First-principles data

PBEsol gives a Nb atom occupying a Ti lattice site (next to 8 Rh and 4 Ti) in tetragonal Ti3Rh2Au in P4/mmm, No. 123 (1/12 substitution) (remark: doubtful) a substitution energy of 1.0 eV.
r2SCAN+SOC predicts that a Ge atom occupying a Ga lattice site in monoclinic Sr3Ga2P4 in C2/c, No. 15 (1/8 substitution) (remark: doubtful: it includes the strain energy of another functional's geometry) has a substitution energy of 1.6 eV.
WC gives a Ge atom occupying an Al lattice site (next to 2 Al, 4 B and 8 Ru) in tetragonal Ru4Al3B2 in P4/mmm, No. 123 (1/12 substitution) (remark: doubtful: it includes the strain energy of another functional's geometry) a substitution energy of 2.3 eV.
BEEF-vdW predicts that a Ni atom occupying a Pt lattice site in tetragonal Y2Pt2Sn in P4/mbm, No. 127 (1/12 substitution) (remark: doubtful: it includes the strain energy of another functional's geometry) has a substitution energy of 1.3 eV.
r²SCAN gives an Al atom occupying a Pd lattice site in cubic PdF2 (palladium difluoride) in Pa-3, No. 205 (1/8 substitution) a substitution energy of -8.4 eV.
PET-OMat-S (machine-learned potential) predicts that a Sb atom occupying a Hg lattice site (next to 4 Te) in orthorhombic CdHg2STe2 in Imm2, No. 44 (1/10 substitution) has a substitution energy of 0.9 eV.
r²SCAN gives a Se atom occupying a S lattice site (site 1 of 2) in monoclinic Nb2S in C2/m, No. 12 (1/12 substitution) a substitution energy of 0.6 eV.
HSE06 gives an Al atom occupying a Mg lattice site in tetragonal MgNiP in P4/nmm, No. 129 (1/16 substitution) a substitution energy of 0.3 eV.
AM05 gives a Sn atom occupying a Pd lattice site (11-fold site) in trigonal Pd2Ge in P31m, No. 157 (1/18 substitution) (remark: doubtful: it includes the strain energy of another functional's geometry) a substitution energy of 1.3 eV.
PBEsol predicts that a Ti atom occupying an In lattice site in hexagonal InGaAlN3 in P63mc, No. 186 (1/8 substitution) (remark: doubtful) has a substitution energy of -2.8 eV.
vdW-DF-C09 gives a Cd atom occupying a Mg lattice site in hexagonal Mg2LaZn3 in P6/mmm, No. 191 (1/12 substitution) (remark: doubtful: it includes the strain energy of another functional's geometry) a substitution energy of -0.2 eV.
PBEsol predicts that a Te atom occupying a Bi lattice site (site 1 of 2) in rhombohedral NaScBi2O6 in R3, No. 146 (1/8 substitution) has a substitution energy of -0.6 eV.
r²SCAN predicts that a Ge atom occupying an In lattice site (site 1 of 3) in triclinic In3BAs2Sb2 in P1, No. 1 (1/12 substitution) (remark: doubtful) has a substitution energy of 1.3 eV.
PBEsol predicts that a Pd atom occupying a Si lattice site in cubic Mn3Si (trimanganese silicide) in Fm-3m, No. 225 (1/8 substitution) (remark: doubtful: the cells may differ in a second way, such as a distortion that only some of them made, so their differences needn't come from the stated change) has a substitution energy of 3.0 eV.
r²SCAN predicts that Sb substituting for Al in MoSi2-type Au2Al in I4/mmm (1 in 9) (remark: doubtful: it includes the strain energy of another functional's geometry) has a substitution energy of 2.0 eV.
PBEsol predicts that an Os atom occupying a Ru lattice site in half-Heusler VRuSb (1/8 substitution) has a substitution energy of 0.5 eV.
r²SCAN predicts that Cd substituting for Cr in C15 NbCr2 in Fd-3m (1 in 16) has a substitution energy of 1.6 eV.
LDA gives Se substituting for P (next to 4 In) in In7AlP2Sb6 in Pm (1 in 4) (remark: doubtful: it includes the strain energy of another functional's geometry) a substitution energy of -0.3 eV.
HSE06 predicts that a Zn atom occupying a Cu lattice site in monoclinic AgCu2O4 in C2/c, No. 15 (1/8 substitution) has a substitution energy of -1.0 eV.
HSE06 predicts that a Nb atom occupying a Ti lattice site (3-fold site) in ε-titanium(II) oxide (1/18 substitution) has a substitution energy of 1.8 eV.
r2SCAN+SOC gives a Ge atom occupying a Si lattice site in orthorhombic Sc4Ga3Si in Pmm2, No. 25 (1/4 substitution) (remark: doubtful: it includes the strain energy of another functional's geometry) a substitution energy of -0.2 eV.
r²SCAN gives an O atom occupying an As lattice site (next to 1 Ga and 3 In) in monoclinic In2GaAlAs4 in Pm, No. 6 (1/16 substitution) a substitution energy of -1.1 eV.
PET-OMat-S (machine-learned potential) gives Pb substituting for Au in SrAuP in P63/mmc (1 in 8) a substitution energy of 1.9 eV.
PET-MAD-S 1.6 (machine-learned potential) gives an Au atom occupying a Cd lattice site in tetragonal AgCuCdGeSe4 in I-4, No. 82 (1/4 substitution) a substitution energy of 1.7 eV.